DFT results

Calculations on the (010) surface of HgZn3SSe3 (space group Cm) (10.0 Å film) with HSE06 hybrid DFT yield a calculated minimum vertical band gap of 2.268 eV. Calculations on a (101)-oriented film of PtTe (thickness ≈ 14 Å, Se substituted for the outermost Te) with BEEF-vdW (remark: doubtful: the gap is so narrow that the bands may be crossed or inverted) yield a calculated minimum vertical band gap of 0.596 eV. With HSE06+D3, we obtain for a 2D sheet of Bi2Sb2STe5 (space group P2/m, no. 10) (1L) a calculated minimum vertical band gap of 1.393 eV and a hole effective mass (harmonic mean over directions) of 0.510 mₑ. With HSE06 hybrid DFT, we obtain for Ga3Al2P2Sb3(11-20) (space group R3m, no. 160) (4.1 Å thick) a calculated minimum vertical band gap of 2.310 eV. With HSE06 hybrid DFT, we obtain for Be2SnSiP4(100) (space group I-4, no. 82) (5.2 Å thick) a calculated minimum vertical band gap of 1.033 eV. With HSEsol, we obtain for a (010)-oriented film of Ag2PdF4 (ca. 9 Å thick, in the ordered crystal's own setting, outermost F sites occupied by Cl) a calculated minimum vertical band gap of 3.002 eV. With HISS+SOC, we obtain for the (001) surface of BeTlBr3 (space group C2/m) (10.8 Å film) a calculated minimum vertical band gap of 4.819 eV. Calculations on In3SbS6 (space group P21/m, no. 11) with HSE06 hybrid DFT yield a calculated minimum vertical band gap of 2.323 eV.